Formula; Space group; Case; Theory; Remark; Result
RbAu2PSe4(100) surface; I222; 12.8 Å thick film; r2SCAN+D3(BJ)-ATM; -; ionization potential 4.83 eV
Zn2GaNO2; Cmc21; Ge substituting for Ga (Ge_Ga), 1 out of 6; LDA; doubtful: it includes the strain energy of another functional's geometry; substitution energy 1.24 eV